Simulation summary

DFT (r2SCAN) run on Al2Se5 (space group I4/m), +1% biaxial strain in the (001) plane, other dimensions held finished: static permittivity = 24.2